DFT results

monoclinic Ta2AlGd2CsO10 (P21/c, No. 14)
functional: r²SCAN+rVV10
heat of formation: -3.37 eV/atom

rhombohedral Ga3Cu2Co12Fe15 (R-3m, No. 166)
functional: r2SCAN meta-GGA
heat of formation: -0.12 eV/atom

tetragonal TaScC2 (I41/amd, No. 141)
functional: r2SCAN meta-GGA
heat of formation: -0.81 eV/atom

monoclinic OsNaO3 (P21/m, No. 11)
functional: r2SCAN meta-GGA
heat of formation: -1.44 eV/atom

triclinic InCsSbTe (P-1, No. 2)
functional: r²SCAN+rVV10
heat of formation: -0.68 eV/atom

tetragonal Mo7TaGe4Si12 (I4/mmm, No. 139)
functional: r2SCAN meta-GGA
heat of formation: -0.34 eV/atom

cubic InNiFe (F-43m, No. 216)
functional: r2SCAN meta-GGA
heat of formation: 0.15 eV/atom

tetragonal Al15Cu8Ag8SbS32 (P-4, No. 81)
functional: r²SCANh
heat of formation: -0.89 eV/atom

orthorhombic Ge3Se5F2 (C2221, No. 20)
functional: HSE06+D3
heat of formation: -0.82 eV/atom

MoCr4C4N (P321)
functional: r2SCAN meta-GGA
heat of formation: -0.07 eV/atom

trigonal Sr3Ba6Na4Rb2Te12 (P-3m1, No. 164)
functional: vdW-DF-cx
heat of formation: -1.49 eV/atom

rhombohedral Ti2CN (R-3m, No. 166)
functional: r2SCAN meta-GGA
heat of formation: -1.50 eV/atom

cubic CaUO4 (calcium uranate) (Fd-3m, No. 227)
functional: r2SCAN meta-GGA
heat of formation: -3.29 eV/atom
lab value: CaUO4 (R-3m): formation enthalpy = -478.4 kcal/mol (298 K)

orthorhombic TaYLa2O7 (Cmcm, No. 63)
functional: GGA-PBEsol
heat of formation: -3.39 eV/atom

hexagonal Sc4KAs3Te2 (P63/mmc, No. 194)
functional: r2SCAN meta-GGA
heat of formation: -1.50 eV/atom

tetragonal TaMg2LaO6 (P42/n, No. 86)
functional: r2SCAN meta-GGA
heat of formation: -3.28 eV/atom